PBEsol gives nitrogen diffusing along a symmetric Σ3 (112)[1-10] tilt boundary in FCC rhodium (remark: the same calculation in r2SCAN missed its lab check) a segregation energy relative to the most stable site in bulk Rh (negative = favourable) of -0.74 eV.

r2SCAN gives sulfur diffusion along the CSL heterointerface of Rh(111) and N-terminated TaN(0001) in the WC structure (near-coincidence 16:13 cell, rotated through 13.9°, TaN layer under 1.5% and 1.5% in-plane strain) (remark: this method missed its lab check; an idealized interface) a segregation energy relative to the most stable site in bulk Rh (negative = favourable) of -1.30 eV.